Simulation summary

Within r2SCAN, tetragonal CaNi₄As₃ (calcium nickel arsenide) (space group P4/mmm) is found to have an ω_p of 4.5 eV, a Fermi velocity v_F (rms) of 0.41 ×10⁶ m/s, a density of states at the Fermi level for both spins of 0.71 per eV per atom, a λ of 0.56, an electron-phonon coupling parameter for transport of 0.65 and a phonon energy at which the cumulative transport electron-phonon coupling reaches half its total of 10 meV.